DFT results

| Compound | Symmetry | Case | Theory | Calculated VBM–CBM gap [eV] |
|---|---|---|---|---|
| Co2SnGe | P21/c | (001) surface, 5.4 Å film | HSE06 | 0.00 |
| tetragonal CoRu2Sc3 (110) surface | P4/mmm | 8.9 Å slab | HSE06 | 0.00 |